Calculated properties

ordered Hf0.25Zr0.75PtPd2 (I4/mmm, no. 139) | r²SCAN | mass per unit volume: 13.50 g/cm^3 | average distance from each atom to its closest neighbor: 2.809 angstrom | a: 7.956 angstrom | unit cell dimension c: 8.099 angstrom | average distance from the Hf site to its 12 nearest neighbors: 2.826 angstrom